Task: estimate the r²SCAN-L result for WNi$_{3}$Zn$_{2}$ [P4/mmm].
Answer: average DOS within approximately ±0.2 eV of the Fermi level 0.543 states/eV per atom

Task: estimate the r2SCAN meta-GGA result for MgHg$_{3}$TeSe$_{3}$ [Cm] (remark: doubtful: the gap is so narrow that the bands may be inverted).
Answer: hole effective mass (harmonic mean over directions) 0.109 mₑ

Task: estimate the GGA-PBEsol result for TaNO [C2/m] (-2.4% biaxial strain in the (001) plane, other dimensions held).
Answer: E$_{strain}$ 28.50 meV per atom and average in-plane normal stress (+ tensile, − compressive) -14.69 GPa

Q: What does GGA-PBEsol give for Ni$_{3}$Ga$_{2}$Al [P4/mmm]?
A: The V/N is 11.8 Å³/atom.

Q: What does r2SCAN meta-GGA give for K$_{2}$PbSnBi$_{2}$ [P3m1] (remark: without LO-TO splitting)?
A: The top zone-centre optical mode is 148 cm^-1.

Q: What does DFT-LDA give for Ta$_{2}$NbRu [P4/mmm] (-2.25% biaxial strain in the (100) plane)?
A: The computed band gap is 0.00 eV.

Task: estimate the r2SCAN meta-GGA result for BaSrAg$_{2}$P$_{2}$ [P$\bar{3}$m1].
Answer: V/N 24.7 Å³/atom

Q: What does DFT-LDA give for Ta$_{2}$WN$_{3}$ [Amm2]?
A: The computed band gap is 0.00 eV.

Q: What does HSE03 give for ZrCuIn$_{5}$ [P4/mmm]?
A: The computed band gap is 0.00 eV.

Task: estimate the RS-DDH result for K$_{2}$PdClBr$_{3}$ [Amm2].
Answer: computed band gap 4.24 eV

Q: What does DD-r²SCANH give for Tl$_{2}$HfCl$_{2}$Br$_{4}$ [C2/m]?
A: The computed band gap is 5.26 eV.

Task: estimate the HSE06 hybrid DFT result for ZnCd$_{3}$O$_{4}$ [Pmmm].
Answer: formation energy from the elements -1.09 eV/atom